Simulation summary

formula & symmetry & system & functional & result \\
\hline
Rh$_{2}$Ag & P$\bar{3}$m1, trigonal & using the Rh$_{2}$Pd cell parameters & PBEsol+SOC & calculated E$_{gap}$ 0.00 eV \\
VS$_{2}$ & Fd$\bar{3}$m, cubic & - & PBEsol+DMFT & maximum long-time d-shell magnetic moment in the paramagnetic phase 0.491 μB; max. d-shell μ$_{inst}$ 1.843 μB; quasiparticle mass enhancement factor m*/m$_{b}$ 1.462 \\